Formula & Symmetry & Functional & Ga-site bond length averaged over the 6 nearest neighbours [Å] \\
\hline
Ga4HfGeSi2O14 & Cm & r2SCAN meta-GGA & 2.117 \\